The reaction Cl* + RuO4 → RuO4Cl* (bound by one of its O in the place of that Cl) on α-cristobalite SiO2(101) with 4.9 Cl per nm² (1.63 nm² cell, gas at 10 Pa) was studied in transition-state theory on ωB97M-V//r²SCAN+rVV10 (remark: r2SCAN+rVV10 missed its lab check on sticking probabilities; its electronic state is in doubt; the product can fall back, so it assumes a further step that takes 1 s), where its log10(r_net / s⁻¹) per site at 150 °C, competing reactions neglected equals -17.9, its log10(r_net / s⁻¹) per site at 250 °C, competing reactions neglected equals -16.8, its log10(r_net / s⁻¹) per site at 350 °C, competing reactions neglected equals -16.0 and its log10(r_net / s⁻¹) per site at 450 °C, competing reactions neglected equals -15.5.
The reaction Mn(EtCp)2 → Mn(EtCp)* + EtCp* (Mn(EtCp)2 = bis(ethylcyclopentadienyl)manganese) on Cu (111), bare (0.88 nm² cell) was studied in r²SCAN+rVV10 (remark: crowded by its periodic images), where its Mn-C interatomic distance at the TS geometry (min. of 5 bonds broken in the reaction) equals 2.29 Å, its longest manganese–carbon distance in the transition state among the 5 such bonds broken in the reaction equals 2.81 Å, its lower bound on ν_imag of the transition state equals 36 cm⁻¹ and its zero-point vibrational energy (ZPVE) correction to the transition-state energy vs separated reactants equals -0.08 eV.
Within transition-state theory on r²SCAN+rVV10, the reaction FC6H4NH2* → FC6H4NH2 at a full inhibitor layer of FC6H4NH2 (bound by FC6H4NH2 + OH* → C6H5NF* + H2O; 3.3 per nm²) on amorphous HfO2 with 6.7 OH per nm² (1.19 nm² cell) (remark: this method missed its lab check on layers' densities and losses; one patch of a glass that a learned potential made) is found to have an Arrhenius desorption energy E_des of the gaseous product, T = 250 °C of 1.18 eV, a log10 of the pre-exponential of the product desorption step in s⁻¹ at 250 °C of 18.1 and a log10 of the first-order rate constant for desorption of the gaseous product in s⁻¹ at 250 °C of 6.7.
Within r²SCAN+rVV10, the reaction O-H* + RuO4 → O-RuO3(OH)* on (0001) facet of hexagonal La₂O₃ bearing 10.0 hydroxyl (OH) groups per square nanometer (1.20 nm² cell) (remark: this method missed its lab check on barriers; an electron probably moves on adsorption; its electronic state is in doubt; the slab has a lower form; the surface has many forms, and lower ones may exist) is found to have an activation energy from the adsorbed state of 0.54 eV.
Within r²SCAN+rVV10, the reaction O-H* + WOCl4 → O-WOCl3* + HCl at a full inhibitor layer of aniline (bound by aniline + OH* → C6H6N* + H2O; 4.5 per nm²), less one molecule per cell, on amorphous Al₂O₃ surface with an OH density of 7.2 nm⁻² (1.11 nm² cell) (remark: not checked against measurements; from a constrained structure, not a true saddle; one patch of a glass that a learned potential made; the slab has a lower form; the true top may be higher) is found to have a transition-state energy relative to the separated reactants of 1.31 eV, an activation energy from the adsorbed state of 2.06 eV and a ΔE‡ shift of the TS level by the inhibitor (inhibited − uninhibited, best site on each) of 2.68 eV.
Bis(ethylcyclopentadienyl)ruthenium adsorbed on a full inhibitor layer of acetone (bound by acetone → C3H5O* + ½ H2; 3.4 per nm²), less one molecule per cell, on pristine TiN(100) (1.78 nm² cell) was studied in optB88-vdW//r²SCAN+rVV10 (remark: not checked against measurements), where its adsorption energy for molecular (undissociated) adsorption, negative if favourable equals -1.32 eV.
Within optB88-vdW//r²SCAN+rVV10, the reaction Ru(acac)(CO)2* + H2 → RuH(CO)2* + Hacac on amorphous Si3N4 with 4.3 NH2 and 4.3 NH per nm², carrying the product of N-H* + Ru(acac)2(CO)2 → N-Ru(acac)(CO)2* + Hacac (2.33 nm² cell) (remark: not checked against measurements; its edge-sharing tetrahedra may be unusually reactive; one patch of a glass that a learned potential made; the precursor's own reaction is doubtful; the slab has a lower form) is found to have an activation energy from the adsorbed state of 0.97 eV, a transition-state energy relative to the separated reactants of 0.63 eV, a ΔE_rxn (separated reactants → adsorbed products) of 0.07 eV, an overall reaction energy, separated reactants to separated products of 0.49 eV and a desorption energy of the gaseous by-product of 0.42 eV.
The reaction O-[C3H9Si]* + MoCl5 → O-MoCl4* + [C3H9Si]Cl at a full inhibitor layer of (dimethylamino)trimethylsilane (bound by SiMe3(NMe2) + H* → SiC3H9* + C2H7N; 3.3 per nm²), less one molecule per cell, on Si₀.₅Ge₀.₅(100) with Si–Ge dimers each carrying OH on the Si and H on the Ge, the OH alternating sides along the row (1.22 nm² cell) was studied in optB88-vdW//r²SCAN+rVV10 (remark: not checked against measurements; one random arrangement of the alloy), where its ΔE_rxn (separated reactants → adsorbed products) equals 0.08 eV and its overall reaction energy, separated reactants to separated products equals -0.47 eV.
Within transition-state theory on r²SCAN+rVV10, tricarbonyl(trimethylenemethane)ruthenium adsorbed on a full inhibitor layer of butanethiol (bound by BuSH → C4H9S* + ½ H2; 6.1 per nm²), less one molecule per cell, on W (110), bare (1.48 nm² cell, gas at 10 Pa) (remark: not checked against measurements; the reference layer relaxed to a lower form; with estimated vibrations) is found to have a log10(equilibrium coverage) of the molecularly adsorbed species at 250 °C, as a fraction of sites and with reactions neglected of -8.8.
Within transition-state theory on r²SCAN+rVV10, RuO4 adsorbed on a full inhibitor layer of 1-octanethiol (bound by OctSH → C8H17S* + ½ H2; 5.7 per nm²), less one molecule per cell, on bare Ru(0001) (1.57 nm² cell) (remark: not checked against measurements; the reference layer relaxed to a lower form; with estimated vibrations) is found to have an Arrhenius parameter E_a of molecular desorption at 250 °C of 4.18 eV, a log₁₀ of the Arrhenius prefactor for desorption of the intact molecule, in s⁻¹, at 250 °C of 17.7, a log10 of the rate coefficient for molecular desorption in s⁻¹ at 150 °C of -32.1, a log10 of the rate coefficient for molecular desorption in s⁻¹ at 250 °C of -22.5 and a log10 of the rate coefficient for molecular desorption in s⁻¹ at 350 °C of -16.1.
The reaction RuCp2 → C10H9Ru* + H* (by C-H scission, and then H2O leaves to the gas, taking the surface's OH with it; RuCp2 = bis(cyclopentadienyl)ruthenium) on amorphous MoO₃ with 4.1 OH/nm² (model of the native oxide on Mo) (1.46 nm² cell, gas at 10 Pa) was studied in transition-state theory on optB88-vdW//r²SCAN+rVV10 (remark: not checked against measurements; a structure isn't fully relaxed; one patch of a glass that a learned potential made; the path was followed in a higher electronic state; with estimated vibrations), where its Arrhenius desorption energy E_des of the gaseous product, T = 250 °C equals 1.60 eV and its log10 of the first-order rate constant for desorption of the gaseous product in s⁻¹ at 250 °C equals 1.8.
The reaction Ru(dmpd)2 → C14H21Ru* + H* (by C-H scission; Ru(dmpd)2 = bis(2,4-dimethylpentadienyl)ruthenium) on Pt (111), bare (1.07 nm² cell) was studied in r²SCAN+rVV10 (remark: its electronic state is in doubt), where its d_TS(C–H) of the bond cleaved in the reaction equals 1.52 Å, its lower bound on ν_imag of the transition state equals 765 cm⁻¹ and its zero-point vibrational energy (ZPVE) correction to the transition-state energy vs separated reactants equals -0.22 eV.
The reaction Ru(chd)(cymene·H)* + H2 → Ru(cymene·H)(H2)* + chd on amorphous WO3 with 4.1 OH per nm² (a model of tungsten's native oxide), carrying the product of O-H* + Ru(cymene)(chd) → O-Ru(chd)(cymene·H)* (1.46 nm² cell) was studied in optB88-vdW//r²SCAN+rVV10 (remark: not checked against measurements; a higher saddle may lie on the way; a lower path may exist; an unconfirmed saddle; one patch of a glass that a learned potential made), where its activation energy from the adsorbed state equals 1.14 eV and its transition-state energy relative to the separated reactants equals 1.04 eV.
The reaction MoOCl3* + H2 → MoHOCl2* + HCl on amorphous TiO₂ with 4.1 OH per square nanometre, following O-H* + MoOCl₄ → O-MoOCl₃* + HCl (1.46 nm² cell, gas at 10 Pa) was studied in transition-state theory on r²SCAN+rVV10 (remark: not checked against measurements; an unconfirmed saddle; one patch of a glass that a learned potential made; with estimated vibrations), where its activation energy for reaction out of the adsorbed state from the Arrhenius equation at 250 °C equals 0.72 eV, its log10 of the first-order pre-exponential factor for reaction of the adsorbed species in s⁻¹ at 250 °C equals 11.4, its log k (base 10, k in s⁻¹) for the surface reaction from the adsorbed state at 250 °C equals 4.5, its log10 of the reverse rate constant in s⁻¹ at 250 °C equals 12.5 and its log10 of the probability of reaction per gas-surface collision at 250 °C equals -9.6.
Within RPBE//r²SCAN+rVV10, the reaction HfCpCl3 → C5H4Cl3Hf* + H* (by C-H scission, with the H going to the surface's N; HfCpCl3 = trichloro(cyclopentadienyl)hafnium) on bare cubic-phase TaN(100) with a distortion (1.54 nm² cell) (remark: not checked against measurements; a structure isn't fully relaxed; its electronic state is in doubt; the ideal slab's distortion is peculiar to this cell) is found to have a reaction energy to the adsorbed products relative to the separated reactants (annealed surface) of -0.20 eV.
Within rev-vdW-DF2//r²SCAN+rVV10, the reaction [C4H9S]* + Si(NCO)4 → NCO* + [C4H9S]Si(NCO)3 at a full inhibitor layer of butanethiol (bound by BuSH → C4H9S* + ½ H2; 5.9 per nm²) on Mo (110), bare (1.54 nm² cell) (remark: not checked against measurements) is found to have a ΔE_rxn (separated reactants → adsorbed products) of 1.21 eV and an overall reaction energy, separated reactants to separated products of 2.00 eV.